We ran r²SCAN+rVV10 on a film of oP$_{10}$-CrB$_4$ (100) on orthorhombic AlO$_2$H (100) and found that its minimum distance across the interface d$_{min}$ is 1.87 Å and its interface dipole (ID) is 0.90 eV. We ran r²SCAN+rVV10 on Pm-3m FeNi3(111) on R-3m Ge4As2Te7(0001) and found that its minimum distance across the interface d$_{min}$ is 2.57 Å and its interface dipole (ID) is 0.87 eV. We ran r²SCAN+rVV10 on Fm-3m Ni(100) on P4/nmm PrOCl(001) and found that its minimum distance across the interface d$_{min}$ is 2.35 Å and its interface dipole (ID) is 0.72 eV. When Cmcm ZrSi2(010) on F-43m ErAuSn(110) is calculated with r²SCAN+rVV10, the minimum distance across the interface d$_{min}$ is 2.47 Å and the interface dipole (ID) is 1.47 eV.